DFT results

Crystal, Symmetry, Functional, Result
rhombohedral Ta-Nb-Mo compound TaNbMo3, R3m, GGA-PBE, lattice constant a 4.538 Å; unit-cell parameter c 14.02 Å; volumetric mass density 11.20 g/cm³; average nearest-neighbor distance 2.754 Å; smallest first-neighbour distance of tantalum 2.771 Å; longest Ta–neighbour distance in the first coordination sphere 3.204 Å
Co2MoVP4, P-6m2, LDA, lattice constant a 3.234 Å; unit-cell parameter c 10.91 Å; volumetric mass density 6.529 g/cm³; average nearest-neighbor distance 2.264 Å; smallest first-neighbour distance of molybdenum 2.446 Å; longest Mo–neighbour distance in the first coordination sphere 2.746 Å